First-principles data

Compound  Case  Functional  Remark  Result
α-cristobalite SiO2(101) surface with 4.9 single silanol groups per nm²  O atom (in C12H14O3Y; bonded to 2 O) of the adsorbed product of the step O-Y(MeCp)2* + O3 → O-Y(MeCp)(MeCpO3)* (earlier: Y(MeCp)3 binds at O-H and loses MeCp as MeCpH), coverage 0.61 per nm²  r2SCAN ΔSCF on r2SCAN+rVV10 geometries  its lab check passed, but had no case like this; the product may have lower forms; less sure, as electrons probably drifted into a level that the hole pulls down  BE(O 1s) relative to E_vac of the surface prior to adsorption (single-line experimental calibration) 539.83 eV; oxygen 1s core-electron binding energy shift (ΔCEBE) from the same level in the substrate 1.86 eV; O 1s core-level shift from the substrate line (final-state part only) -0.80 eV
fluorinated m-HfO2(001) with 7.6 bridging F/nm²  surface O atom (bonded to O and 3 Hf; 2.8 Å below the adsorbate-free surface's top heavy atom) beside reacted F2 (split into 2 × F (on Hf)), coverage 0.95 per nm²  PBEsol ΔSCF on r2SCAN+rVV10 geometries  its lab check passed, but had no case like this; one of several forms of this termination; the surface is metastable, as it has a lower form; other products may be lower; less sure, as electrons probably drifted into a level that the hole pulls down  BE(O 1s) relative to E_vac of the surface prior to adsorption (single-line experimental calibration) 539.48 eV; oxygen 1s core-electron binding energy shift (ΔCEBE) from the same level in the substrate 2.97 eV
hydroxylated m-ZrO2(-111) slab with 4.5 bridge-bonded OH per nm² of surface  surface O atom (bonded to Zr, and to Ta of the adsorbate; 0.3 Å above the adsorbate-free surface's top heavy atom) beside the adsorbed product of the step O-H* + TaCl5 → O-TaCl4* + HCl, coverage 0.75 per nm²  PBEsol ΔSCF on r2SCAN+rVV10 geometries  its lab check passed, but had no case like this; the product may have lower forms  BE(O 1s) relative to E_vac of the surface prior to adsorption (single-line experimental calibration) 535.28 eV; oxygen 1s core-electron binding energy shift (ΔCEBE) from the same level in the substrate 0.45 eV
a-Al2O3 with F coverage of 7.2 nm⁻²  O atom (bonded to H and C; donating an H bond to O) of intact adsorbed hexafluoroacetylacetone (enol), coverage 0.90 per nm²  PBEsol ΔSCF on r2SCAN+rVV10 geometries  its lab check passed, but had no case like this; one small patch, and a learned potential made the glass; the surface is metastable, as it has a lower form  BE(O 1s) relative to E_vac of the surface prior to adsorption (single-line experimental calibration) 540.44 eV; oxygen 1s core-electron binding energy shift (ΔCEBE) from the same level in the substrate 2.70 eV
hydroxylated wz-ZnO(0001) (5.6 μ-OH nm⁻²)  surface O atom (bonded to H and Zn, and to Sn of the adsorbate; donating an H bond to O; 0.6 Å above the adsorbate-free surface's top heavy atom) beside the adsorbed product of the step O-H* + SnMe(NMe2)3 → O-SnMe(NMe2)2* + HNMe2, coverage 0.92 per nm²  HSE06 ΔSCF on r2SCAN+rVV10 geometries  its lab check passed, but had no case like this; the slab has an unscreened polarization field; the slab's own field lowers the top's lines by roughly 0.2 eV against the substrate's; the product may have lower forms  BE(O 1s) relative to E_vac of the surface prior to adsorption (single-line experimental calibration) 534.38 eV; oxygen 1s core-electron binding energy shift (ΔCEBE) from the same level in the substrate 1.27 eV